Calculated properties

At the PET-MAD, on structures that it relaxed and DFT didn't level, the (001) surface of NdRhSi (P4/nmm) (remark: on (001), nearest to Si) shows an activation energy for N₂* dissociation (ML potential energies and geometries) of 1.21 eV, a transition-state energy for N₂ dissociation (MLIP energies and geometries) of -0.04 eV and a co-adsorption energy of neighbouring N₂ fragments from a machine-learning interatomic potential at its own optimised geometries of -0.69 eV.
At the PET-MAD, on structures that it relaxed and DFT didn't level, a (101̄2)-oriented hexagonal intermetallic LaZnGa surface (P6₃mc) (remark: on the Zn side of (10−12), nearest to Ga and Zn) shows an activation energy for N₂* dissociation (ML potential energies and geometries) of 0.77 eV, a transition-state energy for N₂ dissociation (MLIP energies and geometries) of -0.08 eV and a co-adsorption energy of neighbouring N₂ fragments from a machine-learning interatomic potential at its own optimised geometries of -1.37 eV.